Compound	Symmetry	Method	Remark	Formation energy [eV per atom]
trigonal ordered Mg0.625Hg0.375S	P3m1	DFT-r2SCAN	-	-1.1
cubic Ba2AuBi	Fm-3m	RPA@r2SCAN	-	-1.0
trigonal MoSnSSe3	P3m1	DFT-HSE06	doubtful: it includes the strain energy of another functional's geometry	-0.3
trigonal NaLiCdO2	P3m1	RPA@r2SCAN	-	-1.5
monoclinic Na2YAsO4	P2/m	DFT-r2SCAN	-	-2.1
orthorhombic W2CuPd3	Pmm2	PET-MAD-S 1.6 (machine-learned potential)	-	0.1
monoclinic Y4S4TeSe	C2/m	PET-OMat-S (machine-learned potential)	-	-2.0
orthorhombic InGa2N2As	Imm2	DFT-PBEsol	-	-0.2